- ScAlO₃ (scandium aluminate) in C2/m, #12, (100) surface, 10.6 Å thin film: LDA (remark: doubtful: it includes the strain energy of another functional's geometry) specific surface energy 2.00 J/m^2